| Crystal | Symmetry | Method | Result |
|---|---|---|---|
| Cs4Dy3HoSe8 | R-3m | r2SCAN+rVV10 | volume per atom 31.7 Å³ per atom |
| BaCuAs2 | Fmm2 | r2SCAN | absolute value of the nuclear quadrupole coupling constant of copper 4.61 MHz; frequency of the uppermost Cu NQR line 2.55 MHz |
| Ba3Sn2Ge2 | Immm | r2SCAN | volume-specific absorption cross-section σ_abs/V of a small sphere in H₂O (400–700 nm) 13 μm²/μm³; volume-specific absorption cross-section σ_abs/V of a small sphere in H₂O (700–1350 nm) 9.7 μm²/μm³ |
| Cr2FeRhN | Pmm2 | r2SCAN | elastic tensor component C44 84.0 GPa; elastic tensor component C55 77.7 GPa; elastic tensor component C66 92.8 GPa |
| Zr3Co2PtAl3 | P-62m | r2SCAN | interband contribution to ε2 at 0.5 eV 38; interband contribution to ε2 at 0.75 eV 16; interband contribution to ε2 at 1 eV 22; interband contribution to ε2 at 1.25 eV 27; interband contribution to ε2 at 1.5 eV 31; interband contribution to ε2 at 2 eV 30 |
| Ni7InGe2 | I4/mmm | r2SCAN | average Bader volume of Ni 12.5 Å3; average Bader volume of In 14.5 Å3; average Bader volume of Ge 13.6 Å3 |
| Sr6Zn5Al | Cmmm | r2SCAN | L* value 83; color coordinate a* -1; colour coordinate b* -1; chroma in the CIE L*a*b* colour space 1 |
| NiAl3 | Cmcm | r2SCAN | bare plasma frequency ωpl 5.79 eV; Fermi velocity vF (rms) 7.88 ×10⁵ m/s; electrical resistivity times electron MFP 12.7 ×10⁻¹⁶ Ω m²; minimum plasma energy ħω_p 4.94 eV; largest principal plasma frequency 6.19 eV; best-axis ρλ 10.7 ×10⁻¹⁶ Ω m² |